First-principles data

LiInS in Cmcm, No. 63
functional: HISS
volume: 22.2 Å³/atom

Sn2Ge3 in R3m
functional: r2SCAN
volume: 27.6 Å³/atom

Ti₃Ir₂NiAl₃ in P6̄2m, No. 189, +1.5% biaxial strain parallel to (0001)
functional: BEEF-vdW
volume: 15.2 Å³/atom

Mg₂Hg₂ZnS₅ in R3m, No. 160, -2.25% biaxial strain parallel to (112̄0)
functional: PBEsol
volume: 22.5 Å³/atom